cubic InN, -1.5% (110) biaxial strain
functional: GFN1-xTB (tight binding)
lowest optical-branch frequency at the BZ center (negative for an imaginary mode): 430.1 cm^-1

LaCu2Al3 (P6/mmm, #191)
functional: DFT-PBEsol
lowest optical-branch frequency at the BZ center (negative for an imaginary mode): 112.4 cm^-1